Compound  Symmetry  Case  Functional  Electron affinity [eV]
Cs2CaClI3  No. 71  (0 1 0)-oriented surface, 15.1 Å thick  r²SCAN+D3(BJ)  1.35